ordered Sn₀.₃₇₅Si₀.₆₂₅ (space group P-43m, No. 215); r²SCAN+rVV10 (remark: doubtful: it includes the strain energy of another functional's geometry); energy of mixing from Si and Sn in the Fd-3m structure: 143.7 meV/atom
ordered Sn₀.₈₇₅Si₀.₁₂₅ (space group P-43m, No. 215); PBE; energy of mixing from Si and Sn in the Fd-3m structure: 61.70 meV/atom